First-principles data

Q: What does B3LYP-D4/C-PCM give for the second transition state in the aqueous cleavage of the Si-F bond of Si(SiH3)3-F (a cluster model of silicon after a halogen's etch) by OH⁻ (2 further explicit waters, etchant at 1 mol/L, associative path; at this point: Si-F breaks)?
A: The distance between the central Si and the leaving F is 2.201 angstrom and the imaginary-mode frequency νi (magnitude) is 127 cm-1.

Task: estimate the rev-vdW-DF2 result for the reaction C2H5* → CH3CH* + H* on Al-terminated γ-TiAl(110) (remark: this method missed its lab check).
Answer: activation energy from the adsorbed reactant 0.71 eV